First-principles data

Within HSE06, the (F_O + Si_Hf) complex in m-hafnium(IV) oxide (lowest formation energy configuration for each q) (remark: the supercell may bias an open shell's anisotropy; its two charges lie on unlike sites or axes; a charge isn't stable at this strain; not checked against measurements) is found to have a thermodynamic transition level ε(0/-1) relative to the valence band maximum at a hydrostatic volumetric strain of +1.5% of 4.611 eV, a defect level E(0/-1) − Ev, (001) biaxial strain of -2% of 4.957 eV, a defect level E(0/-1) − Ev, (001) biaxial strain of +2% of 4.450 eV and an ε(0/-1) − E_VBM under [100] uniaxial stress at +1% strain of 4.634 eV.

the dissociative attachment of a free electron to SiClBrI2 (gas phase, products SiClBrI⁻ and I) was studied in B2GP-PLYP-D3(BJ)//ωB97X-D3(BJ) (remark: not checked against measurements), where its thermodynamic energy threshold E_thr at 0 K equals -0.11 eV.

Within r2SCAN, the point defect Os_i in elemental silicon (Si) (lowest formation energy configuration for each q) is found to have a one third of the trace of the isotropic elastic dipole tensor, Tr(P)/3, in the 0 charge state (positive if the defect expands the lattice) of 0.6 eV.

Within HSE06 on r2SCAN geometries, an In atom (with a share of the trapped electrons; neighbours O at 2.18, 2.19, 2.22, 2.25 and 2.48 Å; nearest metal In at 2.94 Å; 2.75 Å from the defect) at interstitial H (charge -1; as a hydroxyl; nearest metals Zn at 2.3 Å, Ga at 2.4 Å, Zn at 2.6 Å, Ga at 2.7 Å and Zn at 2.7 Å) in amorphous InGaZnO4 (a-InGaZnO4) (remark: such values missed their lab check, which had only other elements; a learned potential made the glass; the structure isn't a minimum in HSE06; it may ionize in a larger cell; metals trap two of the electrons, and in HSE06 such forms are almost never as stable as charge +1; includes a lasting rearrangement of the glass) is found to have a ¹¹⁵In nuclear quadrupole coupling constant (C_Q) of 184 MHz and a quadrupolar asymmetry parameter ηQ of 0.62.

1-dimethylamino-2-propanol adsorbed on bare Cu(111) (molecularly adsorbed at 1.14 per nm²) was studied in vdW-DF2 (remark: the same calculation in r2SCAN+rVV10 missed its lab check), where its energy of adsorption, negative when adsorption is favorable equals -0.57 eV.

Within optB88-vdW//rev-vdW-DF2, SiBr3I adspecies on the Si termination of NbSi2(10-12) (remark: the same calculation in rev-vdW-DF2 missed its lab check on binding energies) is found to have a harmonic Gibbs free energy of adsorption at 10 Pa and 200 °C of 0.58 eV, a harmonic Gibbs free energy of adsorption at 10 Pa and 300 °C of 0.84 eV and a harmonic Gibbs free energy of adsorption at 10 Pa and 400 °C of 1.10 eV.

polar orthorhombic (Pca21) HfO2 with La on 12.5% of the cation sites and compensating vacancies on 3.12% of the O sites, with the dopants clustered on neighbouring sites (stress-free, Hf28La4O62 cell, single domain, axis 1 the long one and 3 along the polarization as counted from fluorite) was studied in r2SCAN (remark: not checked against measurements; the polar phase is strongly distorted; uncertain, as one strain is very soft; functionals disagree widely), where its d33 equals -1.1 pm/V.

the first intermediate in the aqueous cleavage of the Ge-Si bond of GeH(GeH3)2-SiH3 (a cluster model of SiGe) by F⁻ (3 further explicit waters, etchant at 1 mol/L, direct path with no adduct; at this point: with the bond broken and a new group on the center) was studied in ωB97M-V/SMD//B3LYP-D4, where its Ge–Si(leaving group) Wiberg bond index equals 0.06, its charge of the central Ge in Knizia's intrinsic atomic orbital scheme equals 0.56 e, its IAO atomic charge on the departing Si atom equals -0.24 e and its Wiberg bond index of the newly formed Ge–F bond equals 0.50.

Within binary-encounter-Bethe (BEB) theory on Hartree-Fock orbitals with an ωB97M-V threshold, gaseous TiCl2I (name: dichloroiodotitanium) (remark: not checked against measurements; its ionization threshold is unsure; Hartree-Fock's electronic state may differ from DFT's) is found to have a Maxwell-averaged electron ionisation rate coefficient ⟨σv⟩ at Te = 2 eV of 5.1e-16 m³/s, a Maxwell-averaged electron ionisation rate coefficient ⟨σv⟩ at Te = 3 eV of 3.9e-15 m³/s, a Maxwell-averaged electron ionisation rate coefficient ⟨σv⟩ at Te = 5 eV of 2.4e-14 m³/s and a Maxwell-averaged electron ionisation rate coefficient ⟨σv⟩ at Te = 10 eV of 1.1e-13 m³/s.

Mo2SbS2 (P21/m) (geometry optimized at the r²SCAN level, axis convention b < a < c) was studied in PBEsol, where its resistivity times electron mean free path (same λ for all states, from the directional mean of the conductivity) equals 27.7 ×10⁻¹⁶ Ω m².

Within PBEsol + Boltzmann transport with a constant mean free path, SrRu2As2 (I4/mmm) (r²SCAN geometry) (remark: the same calculation in r2SCAN missed its lab check; the mean Hall coefficient's sign depends on the scattering that is assumed) is found to have an ordinary RH (B ∥ a, B → 0, 295 K) of 4.58 ×10⁻¹⁰ m³/C, a low-field ordinary RH (295 K, H ∥ c) of -6.73 ×10⁻¹⁰ m³/C and a directionally averaged low-field Hall coefficient R0 at T = 295 K of 0.805 ×10⁻¹⁰ m³/C.

solid-phase Mn(CO)5H (molecular solid, space group: C2/c, formula units per primitive cell: 4) was studied in r2SCAN-D4//rev-vdW-DF2 (remark: the same calculation in rev-vdW-DF2 missed its lab check on differences between like compounds; melting and decomposition are ignored; this method overstates metal-organics' vapor pressures, on average over tenfold), where its log₁₀[p_vap(-100 °C)/Pa] equals -2.3, its log₁₀[p_vap(-50 °C)/Pa] equals 1.6, its log₁₀[p_vap(0 °C)/Pa] equals 4.1, its log₁₀[p_vap(25 °C)/Pa] equals 5.0 and its equilibrium sublimation temperature at p = 1 Torr equals 232 K.

The band of the N-H stretch of NH bonded to two Si (6 modes per cell) on β-Si3N4(10-10) surface terminated with 4.5 NH2 and 4.5 NH per nm² (lateral cell size 1.3 nm²) was studied in PBEsol (remark: such values missed their lab check in r2SCAN+rVV10), where its ω_harm (intensity-weighted mean) equals 3392 1/cm.

Within PBEsol on HSE06 geometries, an O vacancy (charge +2; 0.6 Å into the amorphous Al2O3 from the interface; nearest its centre are O at 2.5 Å, Al at 2.6 Å and O at 2.7 Å) in a stack of all-amorphous Al2O3-on-SiO2 stack (remark: atoms' shifts narrowly missed their lab check; one small model of the interface) is found to have a defect-induced initial-state O 1s CLS of a single atom at 2.5 Å from the centre of the defect of 1.21 eV, a defect-induced initial-state Al 2p CLS of a single atom at 2.6 Å from the centre of the defect of 2.00 eV, a defect-induced ΔEB(O 1s) (initial state, one atom 2.7 Å from the defect center, lower of 2 distinct values there) of 1.32 eV, an initial-state O 1s core-electron binding energy shift (ΔCEBE) induced by the defect on one atom lying 2.7 Å from its centre, the higher in value of 2 classes at that radius of 1.43 eV, a defect-induced ΔEB(O 1s) (initial state, one atom 2.8 Å from the defect center, lower of 2 distinct values there) of 1.22 eV and an initial-state O 1s core-electron binding energy shift (ΔCEBE) induced by the defect on one atom lying 2.8 Å from its centre, the higher in value of 2 classes at that radius of 1.40 eV.

An O atom (neighbours In at 2.17 Å (which has 5 O), In at 2.22 Å (5 O), In at 2.28 Å (4 O), In at 2.32 Å (6 O); 3.64 Å from the defect) at an O vacancy (charge 0; the missing O was bonded to 3 In; nearest metals In at 1.5 Å, In at 1.8 Å, In at 3.0 Å, In at 3.6 Å and In at 3.7 Å) in amorphous In2O3 (a-In2O3) was studied in HSE06 on r2SCAN geometries (remark: such values missed their lab check; a learned potential made the glass; the sign means little, as η is near 1), where its ¹⁷O quadrupolar coupling constant C_Q equals -1.47 MHz and its quadrupolar asymmetry parameter ηQ equals 0.72.

Within LDA, wurtzite AlN co-doped with Ca (25% of cation sites) and Hf (25% of cation sites) (zero stress, one Al24Ca12Hf12N48 SQS supercell, best unconstrained minimum-energy path found for switching 48 f.u.) (remark: not checked against measurements) is found to have a polarization reversal barrier of 31.9 meV per formula unit.

Within transition-state theory on ωB97M-V//r2SCAN+rVV10, the reaction Mg(C5H5)2(g) + H* → MgC5H5* + C5H6(g) (exchange with a surface group; the molecule's C atom bonds to the surface group's H atom, and the rest of the molecule stays on the surface) at a surface N adatom on In0.25Ga0.75N(0001) 2×2 (N adatoms, H-covered) (1.11 nm² slab cell) (remark: not checked against measurements; one random arrangement of the alloy; the products lie above the transition state) is found to have a log10 of the rate constant in s⁻¹ from the adsorbed state at 700 °C of 2.4, a log10 of the rate constant in s⁻¹ from the adsorbed state at 900 °C of 4.2 and a log10 of the rate constant in s⁻¹ from the adsorbed state at 1100 °C of 5.5.

Within scalar-relativistic r2SCAN, the Ca + Xe system (two neutral atoms in free space) (most stable electronic state found, plus sign indicates excess positive charge on the Xe side) is found to have a dipole moment μ at an interatomic distance of 1.2 Å of 1.15 D, a dipole moment μ at an interatomic distance of 1.3 Å of -0.18 D, a dipole moment μ at an interatomic distance of 1.4 Å of -0.96 D, a dipole moment μ at an interatomic distance of 1.5 Å of -2.04 D, a dipole moment μ at an interatomic distance of 1.6 Å of -1.50 D and a dipole moment μ at an interatomic distance of 1.8 Å of -0.11 D.

Within RPBE//r2SCAN+rVV10, the reaction SiHCl3(g) → SiHCl2* + Cl* (dissociative adsorption) at the two atoms of one dimer (bare Si and bare Si) on Si(001)-2×1 with H background coverage around the reaction site and one Ge atom just beneath that site (2.36 nm² slab cell) (remark: not checked against measurements) is found to have a precursor-state adsorption energy before reaction (negative = bound) of 0.17 eV and a reaction energy relative to the separated reactants of -1.51 eV.

Within PBE0-D3(BJ), the gas-phase reaction SiCl3CH3 → SiCl2CH3 + Cl (remark: not checked against measurements) is found to have a ΔH_rxn at 298 K of 456.6 kJ mol⁻¹ and a ΔS at 298 K and 1 bar of 150 J/(mol K).

Within LAK on r2SCAN geometries, an O atom (bonded to 1 In and 2 Zn; to 1 In and 3 Zn without the defect; 1.78 Å from the defect) at interstitial H (charge -1; as a hydroxyl; nearest metals In at 2.3 Å, Zn at 2.5 Å, In at 2.6 Å, Zn at 2.8 Å and In at 2.9 Å) in In-Ga-Zn oxide (amorphous, 4:2:3 metal atomic ratio) (remark: such values missed their lab check; a learned potential made the glass; metals trap two of the electrons, and in HSE06 such forms are almost never as stable as charge +1; includes a lasting rearrangement of the glass) is found to have a ¹⁷O quadrupolar coupling constant C_Q of 3.27 MHz.

Within r2SCAN, Pca2_1 ZrO2:V with 12.5% V and 3.12% charge-compensating vacancies, both on the cation sublattice (stress-free, single Zr27V4O64 special quasirandom structure, collective polarization reversal through the Pbcm intermediate with oxygen crossing the cation planes) (remark: not checked against measurements) is found to have a polarization reversal barrier of 152.3 meV per formula unit, an energy offset of the reversed-polarization state from the starting state, without dopant migration of 8.5 meV per formula unit and a Psp (half the switching charge along c) of 81.6 μC/cm2.

AlCp adsorbed on Al/Rh-terminated RhAl(110) was studied in r2SCAN+rVV10//rev-vdW-DF2 (remark: the same calculation in rev-vdW-DF2 missed its lab check on binding energies), where its harmonic Gibbs free energy of adsorption at 10 Pa and 200 °C equals -2.35 eV, its harmonic Gibbs free energy of adsorption at 10 Pa and 300 °C equals -2.10 eV and its harmonic Gibbs free energy of adsorption at 10 Pa and 400 °C equals -1.86 eV.

the surface vacancy V_Rh on Rh/Si-terminated RhSi(100) (B20 structure) (unreconstructed surface, lowest-energy termination) was studied in r2SCAN + transition-state theory with r2SCAN vibrations (remark: this method missed its lab check on pure metals' adatoms), where its defect diffusion coefficient at 300 °C along the faster of two perpendicular surface axes (log10 of the value in cm²/s) equals -19.8, its log10 of the surface mass-transfer diffusivity δD in cm³/s at 100 °C along the faster-diffusing of two orthogonal surface axes of a stoichiometric crystal equals -51.7, its log10 of the surface mass-transfer diffusivity δD in cm³/s at 300 °C along the faster-diffusing of two orthogonal surface axes of a stoichiometric crystal equals -36.5 and its log10 of the surface mass-transfer diffusivity δD in cm³/s at 400 °C along the faster-diffusing of two orthogonal surface axes of a stoichiometric crystal equals -32.3.

Within PBEsol on r2SCAN+rVV10 geometries, a shorted capacitor of wurtzite Al0.67Sc0.33N (0001) between Ta(111) electrodes (8 cation planes thick, ordered alloy with zigzag chains of the rarer cation, bcc Ta strained to fit the film, single domain) (remark: the same calculation in r2SCAN+rVV10 missed its lab check; the electrode is strained by up to 5.3%; an electrode reconstructed; an interface reacted; includes any change in the interface's bonding) is found to have a change in electron barrier height on polarisation reversal (pointing away from the electrode minus towards it) of 0.44 eV.

CO adsorbed on the N-terminated (10-11) surface of ε-TaN was studied in rev-vdW-DF2, where its smallest bond length between C of the adsorbate and Ta of the surface equals 2.05 Å, its smallest bond length between O of the adsorbate and Ta of the surface equals 2.15 Å and its C–O bond length in the adsorbate equals 1.35 Å.

the [NiCl(H2O)5]⁺ cation in water (octahedral, S = 1) was studied in ωB97M-V/SMD//B3LYP-D4 with no outer waters, where its Ni partial atomic charge (IAO) equals 1.36 e, its IAO charge on the Cl ligand equals -0.79 e, its mean IAO fragment charge per aquo ligand equals 0.09 e, its IAO charge on the most positive H equals 0.434 e and its Ni spin population equals 1.77.

the unimolecular gas-phase decomposition of WO(OH) to WO + OH was studied in CCSD(T)//ωB97X-D3(BJ) (remark: not checked against measurements; a ground state's spin is unsure), where its dissociation energy at 0 K equals 4.73 eV.

A random atom in amorphous In-Ga-Zn oxide (In:Ga:Zn = 5:1:6) (defect-free) was studied in r2SCAN ΔSCF (remark: not checked against measurements; a learned potential made the glass), where its Zn 2p BE shift vs. the defect-free film's Zn mean (average of the 3 sites with 5 O as bonded neighbors) equals -0.10 eV.

One Kr atom in hydrogenated amorphous silicon carbonitride (SiCN:H) with 39% H (modelled as Si36N22C28H54) (at one cell's lowest site, centred 2.37 Å from the nearest atom of the undisturbed glass, closest contact Kr to H 2.42 Å, at rest) was studied in r2SCAN+rVV10 (remark: the glass is a bond-switching model), where its highest harmonic eigenfrequency of the guest with the glass immobilised equals 90 1/cm, its 2nd highest harmonic frequency of the guest (host atoms fixed) equals 80 1/cm and its 3rd highest guest harmonic frequency in the frozen-host approximation equals 70 1/cm.

Within r2SCAN+rVV10, GaN, layered hexagonal, buckling suppressed by constraint, cation-site dopants Mg (33.3%) and Ta (16.7%) (zero pressure, one Ga24Mg16Ta8N48 SQS) is found to have a volume/cation of 23.08 Å3 and a c/a of 1.274.

Within ωB97M-V//ωB97X-D3(BJ), the gas-phase dissociation Hdmae → (CH3)2NCH2CH2 + OH (parent molecule: 2-dimethylaminoethanol) (remark: not checked against measurements) is found to have a dissociation energy at 0 K of 4.07 eV.